Simulation summary

clinoenstatite (magnesium metasilicate) (space group P21/c) / PBEsol0 / calculated band gap E_g: 7.4 eV [measured: MgSiO3 (enstatite, Pbca): band gap 8.8 eV (300 K, normal-incidence specular reflectance)]
HfFe2 (space group Fd-3m) / DFT-r2SCAN / incompressibility: 154 GPa
Sc2AlAs3 (space group Immm) / PET-OMat-S (machine-learned potential) / formation energy: -0.9 eV/atom
ordered Ta0.5Nb0.5C (space group P-6m2), on the lattice of TaNbN2 / vdW-DF2 / N(E) within ~0.2 eV of E_F: 0.771 states/eV per atom
SiC3 (space group P-4m2) / DFT (LDA) / cell volume per atom: 8 Å3/atom
Hf2Nb3N5 (space group R-3m) / DFT-r2SCAN / formation energy: -1.4 eV/atom
TaNbO5 (space group Pm), +1.2% biaxial strain in the (001) plane / DFT-HSE06 / calculated band gap E_g: 2.8 eV
RbKNb2O6 (space group P4/mmm), -0.8% uniaxial strain along [001] / DFT-r2SCAN / calculated minimum direct band gap: 1.938 eV